In₂BrI [Amm2] by LDA -> hole mass (harmonic mean over directions) 0.217 m_e, shear modulus (Hill average) 10.87 GPa, Young's modulus (Hill average) 28.54 GPa, Poisson's ratio (Hill average) 0.312
GaYO₃ [R3̄c] by GGA-PBE -> hole mass (harmonic mean over directions) 1.182 m_e
Cd₂InSbS₄Br₂ [Cm] by GGA-PBEsol -> hole mass (harmonic mean over directions) 0.755 m_e
GaAlSbAs [Pm] by LDA (remark: doubtful: the gap is so narrow that the bands may be inverted) -> hole mass (harmonic mean over directions) 0.096 m_e
Hf₃ZrS₈ [P3̄m1], two-dimensional structure, 1-layer-thick film by revPBE -> hole mass (harmonic mean over directions) 0.258 m_e
Mg₄ZnO₅ [Immm] by GGA-PBE (remark: doubtful) -> hole mass (harmonic mean over directions) 2.268 m_e
GaAl₄AsP₄ [I4̄] by GGA-PBEsol -> hole mass (harmonic mean over directions) 0.298 m_e, energy of mixing from GaAl4As5 and GaAl4P5 in the I-4 structure 4.472 meV/atom
W2S3Se [P2/m], sheet, 1 layer by LDA -> hole mass (harmonic mean over directions) 0.442 m_e
Sb₄Se₃Te₃ [C2/m], two-dimensional structure, N = 2 layers by PBE+D3(BJ) -> hole mass (harmonic mean over directions) 0.245 m_e
In₅PAs₄ [I4̄m2] by r²SCAN (remark: doubtful: the gap is so narrow that the bands may be inverted) -> hole mass (harmonic mean over directions) 0.051 m_e
alpha-GeSe [Pnma] by LDA -> hole mass (harmonic mean over directions) 0.417 m_e
GeSiO₄ [C2] by rSCAN -> hole mass (harmonic mean over directions) 2.758 m_e